CoIrMo6 (space group Pm-3, #200), +1.5% biaxial strain in the (111) plane | r2SCAN | DOS within ~0.2 eV of E_F: 0.994 states/eV per atom | spin polarization near the Fermi level: -13.24 % | maximum site-projected spin moment: 1.880 μB
MoO5W (space group Amm2, #38) | LDA | E_form: -2.39 eV atom⁻¹